DFT results

Crystal	Symmetry	Case	Functional	Result
(100) WHfTe<sub>8</sub> surface	P422, tetragonal	19.4 Å film	PBEsol	average distance from each atom to its closest neighbor 2.833 angstrom; geometric slab thickness excluding atomic radii 17.12 angstrom; shortest interatomic contact 2.805 angstrom
TlNi<sub>2</sub>S<sub>2</sub>	-	(101)-oriented film, about 7 Å thick, with Te for the outermost S	PBEsol	average distance from each atom to its closest neighbor 2.369 angstrom; thickness between the outermost atoms 6.532 angstrom; shortest interatomic distance between a substituted site and the remainder of the film 2.453 angstrom
(010) Al<sub>3</sub>Ag surface	R-3m, rhombohedral	5.8 Å film	PBEsol	average distance from each atom to its closest neighbor 2.711 angstrom; geometric slab thickness excluding atomic radii 4.146 angstrom; shortest interatomic contact 2.684 angstrom
CuZn2As2O8	P-1	(001) surface, 18.8 Å film	r2SCAN	average distance from each atom to its closest neighbor 1.746 angstrom; geometric slab thickness excluding atomic radii 17.29 angstrom; shortest interatomic contact 1.665 angstrom